DFT results

We ran DFT (LDA) on BiGaSbTi₃Zr₃ (space group P6̄) and found that its DOS near EF (about ±0.4 eV) is 0.634 states/eV per atom.
We ran DFT-HSE06 on a neutral H interstitial defect in AlAuPd₄ (space group C2/m) (36-atom supercell) and found that its DOS near EF (about ±0.4 eV) is 0.301 states/eV per atom.
When a neutral Hf-on-Nb antisite in HfTaNb (space group P3m1) (27-atom cell) is calculated with DFT-r2SCAN, the DOS near EF (about ±0.4 eV) is 1.179 states/eV per atom.
When Au₅Cu (space group P2/m) is calculated with mBEEF, the DOS near EF (about ±0.4 eV) is 0.288 states/eV per atom.